DFT results

crystal; symmetry; theory; remark; enthalpy of formation [eV atom⁻¹]
BaY; P63/mmc; HSE06; doubtful: it includes the strain energy of another functional's geometry; 0.34
intermetallic CaAuAg; Imm2; LDA; -; -0.51
intermetallic Hf5Au; P4/mmm; r²SCAN; -; -0.18
ordered Sr0.75Ca0.25O; Cmmm; HSE06; doubtful: it includes the strain energy of another functional's geometry; -2.80
AlGa2B2N5; Cm; GGA-PBEsol; -; -0.81
PtCaAs2O8; C2/m; GGA-PBEsol; -; -1.44
2H-niobium(IV) selenide; -; RPA@PBEsol; doubtful: it includes the strain energy of another functional's geometry; -0.94
Cd2GeSiSb4; I-4; PET-MAD-S 1.6 (machine-learned potential); -; -0.01
rubidium strontium cadmium sulfide (Rb2SrCd2S4); C2/m; SG4; -; -1.11
intermetallic ScTa3Nb4; P4/mmm; PET-OMat-S (machine-learned potential); -; 0.09
MgCu2Cd; Fm-3m; PET-OMAD-S (machine-learned potential); -; -0.04
CdSnSeTe; P63mc; r2SCAN+rVV10; -; -0.35
La3PS2; Immm; MS1; -; -2.11
La3TaO7; C2221; r²SCAN; -; -3.64
NbTa2Si2C5; P3m1; HSE06; -; -0.01
hafnium zirconium gallium nitride (Hf5ZrGa2N2); Amm2; GGA-PBEsol; -; -1.12